DFT results

VPb2NaF8 (P-1) by r²SCAN+U => density-of-states mass of conduction electrons 22 m_0, conduction band effective density of states N_c at 300 K 2.5e+21 cm⁻³, ΔE to next CB (same spin) 1.17 eV, effective hole mass for density of states calculations 20 m_0, effective valence band density of states (300 K) 2.2e+21 cm⁻³, splitting between the top valence band and the next same-spin band 0.04 eV
FePt4Ag (P4/mmm) by r²SCAN => C11 373 GPa, C12 118 GPa, C13 167 GPa, C33 278 GPa, C44 70.5 GPa, C66 35.1 GPa